DFT results

With r2SCAN, we obtain for RbScSe<sub>2</sub> in R-3m a relative total energy ΔE of the chalcopyrite structure of 146 meV per atom.

With r2SCAN, we obtain for RbScS2 in R-3m a relative total energy ΔE of the chalcopyrite structure of 144 meV per atom.

Calculations on NaTiSe2 in R-3m with r2SCAN yield a relative total energy ΔE of the chalcopyrite structure of 198 meV per atom.